{"compound": "MgHgZn2S4", "space_group": "I-42m", "system": "Cu substituting for Hg, 1 in 4", "method": "GGA-PBEsol", "calculated max. energy gap near E_F [eV]": 1.455, "calculated energy gap between occupied and unoccupied states [eV]": 0.000}
{"compound": "NbCoP", "space_group": "No. 189", "system": "(101̄0) face, d_slab = 5.2 Å", "method": "HISS", "density of electronic states g(E) within roughly 0.2 eV on either side of the Fermi level [states/eV per atom]": 0.631}
{"compound": "Fe₂P₂O₇", "space_group": "No. 12", "system": "neutral V_O (site 1 of 3), 33 atoms per supercell, pure elements as reference", "method": "r²SCAN", "remark": "doubtful: the cells may be in different spin or electronic states, so their differences needn't come from the stated change", "E_form [eV]": 3.59}
{"compound": "YbCrO₃", "space_group": "No. 62", "system": "F_O (5-fold site), substitution level 1/24", "method": "GGA-PBEsol", "remark": "doubtful; 4f moments left out", "net μ_spin per cell [μB]": 24.49, "largest single-site spin moment (m_max) [μB]": 2.951}